Computed values

At the HSEsol level, LaSeBr (R-3m, rhombohedral) shows a calculated smallest direct band-gap energy E_g,dir of 3.70 eV, a theoretical density of 4.90 g/cm³ and an energy above the lowest-energy combination of other phases of 90 meV atom⁻¹.